NbO in P4/nmm; r2SCAN+rVV10; theoretical band gap: 0.00 eV; vs experimental value: NbO (phase not stated): band gap = 0 eV (a metal, no gap)
C14H24Ge2 in C2/m; GLLB-SC; theoretical band gap: 7.01 eV